Calculated properties

At the SCAN level, WCo2Ni (I4/mmm, no. 139) shows a density of states within about 0.2 eV of the Fermi level of 1.005 states/eV per atom and a mean Fermi velocity of 2.465 10⁵ m/s.

At the LDA level, Au2Ni3Sn2 (R-3m, no. 166) shows a formation energy of -0.09 eV/atom.

At the PET-OMAD-S (machine-learned potential) level, Hg3Se2Te (P3m1, no. 156) shows a volume of 30.7 Å³/atom.

According to r²SCAN, zirconium(IV) telluride (R-3m, no. 166) has a density of states within about 0.2 eV of the Fermi level of 0.219 states/eV per atom.

At the HISS+SOC level, InGa3AsSb3 (Cm, no. 8) (at 6 GPa) shows a density of states within about 0.2 eV of the Fermi level of 0.319 states/eV per atom.

According to PBEsol, strontium gallium tantalate (I4/m, no. 87) has a calculated band gap of 4.16 eV.

At the MACE-MPA-0 (machine-learned potential) level, Li2TlAlSe2S2 (C2, no. 5) (remark: without LO-TO splitting) shows a highest zone-center phonon frequency of 399 cm-1.

According to PBEsol, Ni10SiGe (P-1, no. 2) has a bulk modulus of 230 GPa.